First-principles data

NiCoIrSi6 (I4mm, no. 107), (1 0 0) surface plane, 3.9 Å film
functional: DFT (r2SCAN)
remark: doubtful: it includes the strain energy of another functional's geometry
surface energy per unit area: 1.54 J/m2

ordered ZnS0.6Se0.2Te0.2 (Cm, no. 8), Se_S^0 center (site 3 of 3), 30-atom cell, from the pure elements
functional: DFT (PBE)
formation energy: 0.13 eV

Fe (Im-3m, no. 229), (1 1 1) surface plane, 12.7 Å film
functional: EAM (force field)
surface energy per unit area: 2.00 J/m2
experimental value: Fe (Im-3m): mean surface energy = 1.95 J/m²

MgCdZnO3 (P3m1), (11-20) surface, 6.3 Å film
functional: DFT (LDA)
remark: doubtful: it includes the strain energy of another functional's geometry
surface energy per unit area: 1.55 J/m2